pristine W(110), surface W atom (bonded to 10 W, and to Al of the adsorbate; level with the adsorbate-free surface's top heavy atom; one of 2 alike) beside the adsorbed product of the step AlHMe2 → AlMe2* + H*, surface coverage 0.88 nm⁻² by r²SCAN ΔSCF on r²SCAN+rVV10 geometries (remark: its lab check passed, but had no case like this; the product may have lower forms) => W 4f7/2 core-level binding energy (CLBE, Fermi-level reference, aligned to one measured peak) 31.02 eV, W 4f7/2 CLS relative to the substrate component -0.37 eV, initial-state contribution to the substrate-referenced tungsten 4f7/2 binding-energy shift -0.23 eV, final-state term of ΔE_B(W 4f7/2) relative to the substrate peak -0.14 eV